Computed values

Ni(CH3CH(CH3)NCHCHNC(CH3)CH3)(iPr-dad) adsorbed on Ni/Si-terminated NiSi(111) precovered with 13.0 Si per nm² (1.54 nm² cell, iPr-dad: 1,4-diisopropyl-1,4-diazabutadiene) was studied in rev-vdW-DF2 (remark: the surface itself rearranges; the search may have missed a lower arrangement of the layer), where its d_Ni–N of the adsorbed species equals 2.00 angstrom.